Calculated properties

PBEsol0 run on PbTe in Fm-3m, on the lattice of SnTe finished: calculated lowest direct bandgap = 1.157 eV [measured: unstrained PbTe (rocksalt, Fm-3m): smallest direct gap 0.32 eV (300 K)]
GW (G0W0 from PBE) run on WMo3S8 in Cm finished: calculated lowest direct bandgap = 1.911 eV
r2SCAN+rVV10 run on Pb6Sn2Se5Te3 in Pm finished: calculated lowest direct bandgap = 0.480 eV
PW91 run on W2Te3S, atomically thin sheet, +1.5% biaxial strain in its plane finished: calculated lowest direct bandgap = 1.133 eV
HSE06 run on Cd2B2O5 in P-1 finished: calculated lowest direct bandgap = 4.169 eV
GW (G0W0 from PBE) run on KNbCl6 in F-43m finished: calculated lowest direct bandgap = 4.178 eV
AM05 run on La2YLuO6 in P3m1, +1% uniaxial strain along [0001] finished: calculated lowest direct bandgap = 4.204 eV
PBEsol run on AlGaInP3 in Cm finished: calculated lowest direct bandgap = 1.591 eV
HSE06@PBE run on AlGaAsSb in Cm finished: calculated lowest direct bandgap = 0.908 eV
PBE0 run on SnGeSeTe in Pmn21, -1.5% biaxial strain in the (010) plane finished: calculated lowest direct bandgap = 1.563 eV
PBEsol run on CuPt-ordered Ga2PAs in R3m, on the lattice of Al2PAs finished: calculated lowest direct bandgap = 0.856 eV [measured: GaP0.5As0.5 (alloy, F-43m): smallest direct gap 2.04 eV (polycrystal, 1e+17 carriers per cm³, 300 K, electroreflectance)]
HSE06 run on AlSc3N4 in Pmmm finished: calculated lowest direct bandgap = 1.347 eV